WRu [P-6m2] by vdW-DF-C09 -> density of states N(E) averaged over approximately E_F ± 0.2 eV 0.797 states/eV per atom, average Fermi velocity 5.167 10⁵ m/s, VRH shear modulus G 130.9 GPa, E_Hill 347.1 GPa, elastic stiffness constant C11 508.1 GPa, elastic stiffness constant C12 284.9 GPa
CdMn3Te4 [P-3m1], under 6 GPa pressure by DFT (r2SCAN) -> density of states N(E) averaged over approximately E_F ± 0.2 eV 0.062 states/eV per atom, spin polarisation of the electronic states near the Fermi level 46.84 %, max. atomic spin moment m_s 4.099 Bohr magnetons
ordered Sn0.5Ge0.5 [F-43m], (110) plane strained biaxially by -1% by DFT (PBE) -> density of states N(E) averaged over approximately E_F ± 0.2 eV 0.058 states/eV per atom, strain energy per atom 1.703 meV per atom, avg. in-plane stress (+ = tension) -0.953 GPa
AuGaO2 [P4mm] by r2SCAN+D3(BJ) (remark: doubtful) -> density of states N(E) averaged over approximately E_F ± 0.2 eV 0.268 states/eV per atom
TiSi [Cmmm], under uniaxial strain of -0.8% in the [001] direction by LDA (VWN) -> density of states N(E) averaged over approximately E_F ± 0.2 eV 0.609 states/eV per atom
HfZrTaO6 [P3m1] by DFT (PBE) -> density of states N(E) averaged over approximately E_F ± 0.2 eV 0.686 states/eV per atom
Re3Sb2S3 [P-62m] by DFT (PBE) -> density of states N(E) averaged over approximately E_F ± 0.2 eV 0.589 states/eV per atom
Si5CGe4 [R3m], +2% uniaxial strain along [1-100] by DFT (r2SCAN) -> density of states N(E) averaged over approximately E_F ± 0.2 eV 0.042 states/eV per atom, strain energy per atom 3.226 meV per atom, uniaxial normal stress (compression negative) 2.643 GPa
FeCr2Se4 [C2/m], (010)-plane biaxial strain: +3%, cell clamped out of plane by DFT (r2SCAN) -> density of states N(E) averaged over approximately E_F ± 0.2 eV 0.892 states/eV per atom, strain energy per atom 19.90 meV per atom, avg. in-plane stress (+ = tension) 6.044 GPa
InAlO3 [Pm-3m] by LDA (VWN) -> density of states N(E) averaged over approximately E_F ± 0.2 eV 0.277 states/eV per atom
RuNi2Si6 [I4/mmm] by DFT (LDA) -> density of states N(E) averaged over approximately E_F ± 0.2 eV 0.273 states/eV per atom
NbAg [P4/mmm], using the NbRu cell parameters by DFT (r2SCAN) -> density of states N(E) averaged over approximately E_F ± 0.2 eV 0.904 states/eV per atom, elastic stiffness constant C11 213.9 GPa, elastic stiffness constant C12 234.3 GPa, elastic stiffness constant C13 315.3 GPa, elastic stiffness constant C33 231.5 GPa, elastic stiffness constant C44 120.2 GPa